Calculated properties

| Compound | Space group | Theory | Remark | Effective mass of electrons [m0] |
|---|---|---|---|---|
| Ba3ZrSnPbO9 | P3m1 | DFT-LDA | - | 0.30 |
| CdIn2Se2Te2 | C2 | r2SCAN meta-GGA | - | 0.14 |
| NaLi2InP2 | P-3m1 | PBEsol+SOC | - | 0.38 |
| Mg6GeO8 | Fm-3m | MVS | - | 0.37 |
| Al4P3As | P3m1 | rSCAN | - | 0.34 |
| Ba2GaO3Cl | P4/nmm | r²SCAN+rVV10 | - | 0.39 |
| CsK2YNb2O8 | P-3m1 | DFT (PBEsol) | - | 0.98 |
| InGaMo2O8 | P-3m1 | r2SCAN meta-GGA | doubtful | 2.29 |
| Mg4ZrSnO8 | P2/m | DFT-LDA | - | 0.42 |
| MgBeSe2 | I-42d | SG4 | - | 0.38 |
| Rb3NaLiI5 | Imm2 | r2SCAN meta-GGA | - | 0.32 |
| KInCl3 | R3 | DFT (PBEsol) | - | 0.54 |
| NaCdIrH6 | F-43m | SCAN | - | 0.57 |
| In2BAlSb2P2 | P1 | r2SCAN meta-GGA | doubtful | 0.20 |
| CsLiZnTe2 | I-4m2 | r²SCAN+D3(BJ) | - | 0.22 |
| CsLaSeTe | R3m | DFT-LDA | - | 0.50 |
| GaAlS2 | P-6m2 | DFT-LDA | - | 0.64 |
| CsK2Br3 | P-3m1 | N12 | - | 0.39 |
| Hf2SnPbO8 | C2 | SOGGA | - | 0.40 |
| Pb4SnS3Te2 | Imm2 | HSE06 hybrid DFT | - | 0.18 |
| Be2HgZnSe4 | Cm | DFT (PBEsol) | - | 0.12 |
| ZrGeC2 | P3m1 | DFT (PBEsol) | - | 0.51 |
| Tl2PbI3Cl | Cm | AM05 | - | 0.47 |
| RbNaZnSe2 | I-4m2 | r2SCAN meta-GGA | - | 0.22 |